DFT results

[SevenNet-0 (machine-learned potential)] zinc-blende ZnTe, (001) in-plane biaxial strain of +2%, no out-of-plane cell relaxation: strain-induced change in total energy = 6.515 meV atom⁻¹, mean in-plane stress σ_∥ (positive = tensile) = 1.695 GPa
[DFT-LDA] SnPbSeTe (#123), +1.5% strain applied along the [001] axis: strain-induced change in total energy = 2.759 meV atom⁻¹, σ (uniaxial, tension positive) = 1.974 GPa
[DFT (PBEsol)] Sr2HfTiO6 (#87), under biaxial strain of -1% in the (001) plane: strain-induced change in total energy = 2.742 meV atom⁻¹, mean in-plane stress σ_∥ (positive = tensile) = -3.246 GPa
[DFT (PBEsol)] CdPSe3, sheet, strained +2% along both in-plane axes: strain-induced change in total energy = 5.582 meV atom⁻¹, mean normal membrane stress (tension positive) = 1.270 N/m
[DFT (PBE)] InGa2Al2Sb5 (#8), (010) in-plane biaxial strain of +2.4%, no out-of-plane cell relaxation: strain-induced change in total energy = 11.29 meV atom⁻¹, mean in-plane stress σ_∥ (positive = tensile) = 2.321 GPa
[PET-OMAD-S (machine-learned potential)] TaNb2N3 (#31), under biaxial strain of +0.8% in the (001) plane: strain-induced change in total energy = 2.781 meV atom⁻¹, mean in-plane stress σ_∥ (positive = tensile) = 5.172 GPa
[DFT (PBEsol)] Li4TaBiV2O12 (#146), under biaxial strain of +2.4% in the (0001) plane: strain-induced change in total energy = 7.376 meV atom⁻¹, mean in-plane stress σ_∥ (positive = tensile) = 4.664 GPa
[Vashishta (force field)] β-quartz SiO2, under biaxial strain of -3% in the (10-10) plane: strain-induced change in total energy = 7.578 meV atom⁻¹, mean in-plane stress σ_∥ (positive = tensile) = -3.115 GPa
[DFT-LDA] CdCl2 (#166), under biaxial strain of +1.5% in the (0001) plane: strain-induced change in total energy = 2.240 meV atom⁻¹, mean in-plane stress σ_∥ (positive = tensile) = 1.011 GPa
[PET-MAD-S 1.6 (machine-learned potential)] chalcopyrite ZnGeAs2 (I-42d), -1.5% biaxial strain in the (110) plane, other dimensions held: strain-induced change in total energy = 5.113 meV atom⁻¹, mean in-plane stress σ_∥ (positive = tensile) = -2.519 GPa
[PET-OMat-S (machine-learned potential)] TiTaSiGe (#47), under biaxial strain of -4.5% in the (001) plane: strain-induced change in total energy = 31.84 meV atom⁻¹, mean in-plane stress σ_∥ (positive = tensile) = -7.514 GPa
[DFT (PBE)] Sn3Si (P-4m2), -4.5% biaxial strain in the (100) plane, other dimensions held: strain-induced change in total energy = 48.04 meV atom⁻¹, mean in-plane stress σ_∥ (positive = tensile) = -5.767 GPa